Computed values

Compound & Symmetry & Case & Theory & Remark & Energy quantum of the softest of the three localised argon vibrations with the host held fixed [meV] & Second-lowest of the three local vibrational mode energies of Ar (host atoms fixed) [meV] & ħω_max of the three Ar modes (fixed host) [meV] \\
\hline
TiC & Fm-3m, cubic & point defect $\mathrm{Ar_{i}}$, a further low-energy defect structure, host C dislodged to an off-lattice position by Ar taking its site, 6 Ti and 13 C around the Ar atom, which lies 0.06 Å from the closest ideal C site & r²SCAN & - & 34 & 35 & 36 \\
TiAlN$_2$ & I4$_1$/amd, tetragonal & argon trapped by the titanium vacancy, Ar surrounded by 6 N, 7 Ti and 5 Al, one Al atom leaving its own site for an Ti site & r²SCAN & - & 38 & 39 & 43 \\
TiAl & P4/mmm & interstitial Ar, most stable site, Ar next to 1 Al and 4 Ti, host Al displaced off the lattice sites & r²SCAN & run without spin, though r2SCAN would give the crystal moments & 32 & 32 & 41 \\